Q: What does DFT (r2SCAN) give for Sc2NbSi2 (space group P4/mbm)?
A: The N(E) within ~0.2 eV of EF is 0.727 states/eV per atom.

Task: estimate the hybrid DFT (HSE06) result for Sb_Si in Ag3SiF7 (space group Cm, monoclinic) (1 of 4 replaced) (remark: doubtful: it includes the strain energy of another functional's geometry).
Answer: substitutional energy 6.2 eV